DFT results

Crystal, Space group, Case, Theory, Remark, Result, expt.
Au3In2Ag, "C2/m, No. 12", at p = 6 GPa, PET-OMAD-S (machine-learned potential), -, V/N 18 A^3/atom, -
CdZn2O3, "Imm2, No. 44", "biaxial ε∥ = +2%, (001) plane", PBE0@PBE, -, calculated band-gap energy 2.2 eV, -
Hf3V2N5, "R-3m, No. 166", "ε_[0001] = +2%, uniaxial", PBE, -, V/N 11 A^3/atom, -
Li3FeF6, R-3, -, PBE+U, -, V/N 11 A^3/atom, -
B1 AlN, -, "biaxial ε∥ = -4.5%, (110) plane", PBE, -, energy relative to the unstrained structure 77.89 meV atom⁻¹; average in-plane stress (σxx + σyy)/2 (tensile > 0) -35.24 GPa, -
α-PbO2-type GeO2, "Pbcn, No. 60", -, PBEsol, doubtful, direction-averaged hole mass mh (harmonic mean) 0.785 mₑ, -
VAlO3, R-3, -3% biaxial strain in the (0001) plane, LAK, -, density of states within about 0.2 eV of the Fermi energy 0.211 states/eV per atom; spin polarisation near the Fermi level 100 %; maximum atom-resolved spin moment 1.836 Bohr magnetons, -
rock-salt InN, "Fm-3m, No. 225", -, LAK, -, VRH Poisson's ratio 0.255; isotropic aggregate VP 6.095 km s⁻¹; polycrystalline shear wave velocity 3.497 km s⁻¹; Debye temperature derived from elastic moduli 491.4 K, "InN (P63mc): Debye temperature 660 K (calorimetric, fit over narrow temperature range, heat capacity Debye fit)"